Calculated properties

DFT (PBEsol) gives a BaTiO<sub>3</sub>-based perovskite alloy with 1 Y on the Ti sublattice and 1 F on the O sublattice per 8 formula units (0 K clamped monodomain response, lowest-energy atomic arrangement found, zero-stress geometry in P1, axes a<sub>pc</sub> ≤ b<sub>pc</sub> ≤ c<sub>pc</sub>) (remark: the same calculation in r2SCAN+rVV10 missed its lab check; the cell is polar, so this may be a frozen ferroelectric's response) a static permittivity along a of 40.5 and a static permittivity along c of 28.8.
rev-vdW-DF2 gives the reaction Cu(vtms)* → Cu* + vtms* on Al/Cu-terminated θ-CuAl2(101) (vtms: vinyltrimethylsilane, SiC5H12) (remark: the saddle has no imaginary mode on a rigid slab) a Cu-C distance in the transition state (breaking bond) of 3.09 Å, a net Bader charge on the adsorbate in the transition state of -2.41 e and a zero-point correction to the forward barrier of -0.02 eV.
ωB97X-D3(BJ) gives the gas-phase abstraction TaH3Cp2 + CH3 → TaH2Cp2 + CH4 an activation entropy at 298 K and 1 bar (from separated reactants, doublet path) of -126.1 J/(mol K) and a zero-point contribution to the activation enthalpy (from separated reactants, doublet path) of 3.5 kJ/mol.
optB88-vdW//rev-vdW-DF2 gives SiH3CH3 adsorbed on Si-terminated IrSi(011) (axes b < a < c) precovered with 7.6 Si per nm² (1.57 nm² cell) (remark: the same calculation in rev-vdW-DF2 missed its lab check on clean surfaces; it may split as it lands) a change in adsorption energy from the clean surface (positive if weaker) of -0.04 eV.
HSE06 hybrid DFT predicts that Ta at an interstitial site (Ta<sub>i</sub>) in alpha-alumina (charge 0, spin 1/2, about C1 symmetry, nucleus: Al with 5 O at 1.78 to 2.06 Å, 2.31 Å from the atom with the most spin) has a quadrupole coupling eQVzz/h of ²⁷Al of -11.9 MHz, a field-gradient asymmetry η of 0.57, a net spin on the atom (in its Voronoi cell) of 0.014 electrons, a net s spin on the atom (in its PAW sphere) of -0.002 electrons and a net d spin on the atom (in its PAW sphere) of 0.003 electrons.
DD-PBE0 on HSE06 geometries gives a defect pair of antisite Si on the Hf sublattice and antisite Si on the Hf sublattice (Si<sub>Hf</sub>–Si<sub>Hf</sub>) in hafnium silicate [I4<sub>1</sub>/amd] (charge -1, spin 1/2, about C1 symmetry, nucleus: O with 2 Si at 1.66 to 1.68 Å and 1 Hf at 2.51 Å, 2.9 Å from the atom with the most spin) (remark: this charge is never the stable one) an isotropic ¹⁷O hyperfine coupling a of -44.8 MHz, an axial ¹⁷O hyperfine coupling b (A∥ = a + 2b) of -5.18 MHz, a quadrupole coupling eQVzz/h of ¹⁷O of -4.65 MHz and a net spin on the atom (in its Voronoi cell) of 0.050 electrons.
r2SCAN meta-GGA predicts that the (30-31)[1-210] symmetric tilt grain boundary in hcp Ti (remark: not checked against measurements; r2SCAN puts another bulk phase lower; may depend on the cell's size) has a work of separation to the crystal's plain, relaxed faces of 3.62 J/m².
r2SCAN meta-GGA predicts that a Ga atom (bonded to 4 O; 2.84 Å from the defect) at interstitial H (charge +1; as a hydroxyl; nearest metals Ga at 2.4 Å, In at 2.8 Å, Ga at 2.8 Å, In at 3.0 Å and Ga at 3.1 Å) in non-crystalline In-Ga oxide of metal composition In:Ga = 1:2 (remark: such values missed their lab check; a learned potential made the glass) has a quadrupole coupling C_Q of ⁷¹Ga of 18.9 MHz and a field-gradient asymmetry η of 0.22.